rev-vdW-DF2 run on adsorbed CH3C(CH)CH on Si-terminated Mo3Si(110) finished: shortest bond from adsorbate C to surface Si = 1.96 Å, shortest bond from adsorbate C to surface Mo = 2.24 Å, C-H bond length within the adsorbate = 1.10 Å, longest C-C bond length within the adsorbate = 1.50 Å
rev-vdW-DF2 run on HCN on the Si-terminated (111) surface of C54-phase TiSi2 finished: shortest bond from adsorbate C to surface Si = 1.84 Å, shortest bond from adsorbate C to surface Ti = 2.20 Å, shortest bond from adsorbate N to surface Si = 1.77 Å, shortest bond from adsorbate N to surface Ti = 2.09 Å, C-H bond length within the adsorbate = 1.10 Å, C-N bond length within the adsorbate = 1.38 Å
rev-vdW-DF2 run on CH2CCH(ads) on PtSi(011) (b < a < c setting) with outermost Si layer finished: shortest bond from adsorbate C to surface Si = 1.86 Å, shortest bond from adsorbate C to surface Pt = 2.33 Å, longest C-H bond length within the adsorbate = 1.10 Å, longest C-C bond length within the adsorbate = 1.49 Å
rev-vdW-DF2 run on EtCp adsorbed on Si-terminated IrSi(011) (axes b < a < c) finished: shortest bond from adsorbate C to surface Si = 1.93 Å, shortest bond from adsorbate C to surface Ir = 2.24 Å, longest C-C bond length within the adsorbate = 1.54 Å
rev-vdW-DF2 run on CH2* on Co/Si-terminated CoSi(100) with Si* preadsorbed at 15.4 nm⁻², A = 1.17 nm² finished: shortest bond from adsorbate C to surface Si = 1.91 Å, C-H bond length within the adsorbate = 1.10 Å
rev-vdW-DF2 run on SiCl3CH2CHCH2 adsorbed on Ni/Si-terminated NiSi(111) finished: shortest bond from adsorbate C to surface Si = 1.94 Å, C-C bond length within the adsorbate = 1.54 Å, C-Si bond length within the adsorbate = 1.87 Å, longest Si-Cl bond length within the adsorbate = 2.06 Å
rev-vdW-DF2 run on adsorbed CHC(CH)N on Si-terminated CoSi2(111) finished: shortest bond from adsorbate C to surface Si = 1.85 Å, shortest bond from adsorbate C to surface Co = 2.15 Å, shortest bond from adsorbate N to surface Si = 1.77 Å, shortest bond from adsorbate N to surface Co = 1.99 Å, C-H bond length within the adsorbate = 1.09 Å, longest C-C bond length within the adsorbate = 1.50 Å
rev-vdW-DF2 run on CH3CHNHCH3 on Ni-terminated δ-Ni2Si(100), indexed with b < a < c finished: shortest bond from adsorbate C to surface Si = 1.98 Å, shortest bond from adsorbate N to surface Ni = 1.98 Å, C-C bond length within the adsorbate = 1.52 Å, longest C-N bond length within the adsorbate = 1.50 Å
rev-vdW-DF2 run on CH3C(CH3)NCHC adsorbed on Si-terminated NiSi2(111) finished: shortest bond from adsorbate C to surface Si = 1.81 Å, shortest bond from adsorbate C to surface Ni = 1.95 Å, shortest bond from adsorbate N to surface Si = 1.94 Å, longest C-C bond length within the adsorbate = 1.50 Å, longest C-N bond length within the adsorbate = 1.41 Å
rev-vdW-DF2 run on adsorbed C2 on Si-terminated NbSi2(10-12) finished: shortest bond from adsorbate C to surface Si = 1.80 Å, shortest bond from adsorbate C to surface Nb = 2.31 Å, C-C bond length within the adsorbate = 1.34 Å
rev-vdW-DF2 run on CH3CH2CHC* on Si-terminated TiSi(210) (cell axes b < c < a) finished: shortest bond from adsorbate C to surface Si = 1.91 Å, shortest bond from adsorbate C to surface Ti = 2.07 Å, longest C-C bond length within the adsorbate = 1.53 Å
rev-vdW-DF2 run on SiCH2CHCH2 on Si-terminated RhSi(011) (MnP prototype, axes b < a < c) finished: shortest bond from adsorbate C to surface Si = 2.01 Å, shortest bond from adsorbate Si to surface Rh = 2.45 Å, shortest bond from adsorbate Si to surface Si = 2.53 Å, longest C-H bond length within the adsorbate = 1.10 Å, longest C-C bond length within the adsorbate = 1.44 Å, C-Si bond length within the adsorbate = 2.14 Å
rev-vdW-DF2 run on CHCHCHCC/MoSi2(10-11) (hexagonal phase, Si termination) finished: shortest bond from adsorbate C to surface Si = 1.83 Å, shortest bond from adsorbate C to surface Mo = 2.32 Å, longest C-C bond length within the adsorbate = 1.48 Å, longest C-H bond length within the adsorbate = 1.10 Å
r2SCAN+rVV10 run on hexafluorobutadiene adsorbed on bare Si(100), with buckled dimers (p(2×2)), adsorbed without dissociation, 0.85/nm² finished: shortest bond from adsorbate C to surface Si = 1.97 Å, largest change in C-C bond length on adsorption = 0.237 Å, largest change in C-F bond length on adsorption = 0.081 Å
rev-vdW-DF2 run on C2 on tetragonal WSi2(112) with Si termination finished: shortest bond from adsorbate C to surface Si = 1.80 Å, shortest bond from adsorbate C to surface W = 2.14 Å, C-C bond length within the adsorbate = 1.39 Å
rev-vdW-DF2 run on adsorbed HCN on Si-terminated TaSi2(10-12) finished: shortest bond from adsorbate C to surface Si = 1.87 Å, shortest bond from adsorbate C to surface Ta = 2.35 Å, shortest bond from adsorbate N to surface Si = 1.82 Å, shortest bond from adsorbate N to surface Ta = 2.28 Å, C-H bond length within the adsorbate = 1.10 Å, C-N bond length within the adsorbate = 1.41 Å
rev-vdW-DF2 run on C2H2 adsorbed on Ir(111) precovered with 16.5 Si per nm², 1.03 nm² cell (remark: the surface itself rearranges; the layer has a lower arrangement that the search missed; the layer is metastable) finished: shortest bond from adsorbate C to surface Si = 1.91 Å, C-H bond length within the adsorbate = 1.10 Å, C-C bond length within the adsorbate = 1.52 Å